Calculated properties

formula, symmetry, system, functional, remark, density of states N(E) averaged over approximately EF ± 0.2 eV [states/eV per atom]
TiIn3, I4/mmm, "(100) surface, 4.2 Å film", DFT (r2SCAN), doubtful, 0.893
trigonal Zr2Ni4ZnAl, P-3m1, "(10-10) face, 14.1 Å film", HISS, -, 0.442
tetragonal Ta2Mo3, P4/mmm, "(110) face, 9.0 Å film", hybrid DFT (HSE06), doubtful, 0.548
Mg2ZnSi, -, "(010) film, about 8 Å thick (on the ordered crystal's own axes), with Ca for the outermost Mg", DFT (r2SCAN), -, 0.442
tetragonal ZrAlMoN3, I4mm, -, DFT (r2SCAN), -, 0.440
orthorhombic Mg2Zn3Ga4, Fmmm, "(110) face, 8.8 Å film", DFT-PBEsol, "doubtful: the cells may differ in a second way, such as a distortion that only some of them made, so their differences needn't come from the stated change", 0.331
TaNiGa, -, "(110) film, about 12 Å thick, with In for the outermost Ga", hybrid DFT (HSE06), -, 0.405
TaPt, P4/mmm, "(110) surface, 9.9 Å film", DFT-PBEsol, -, 0.785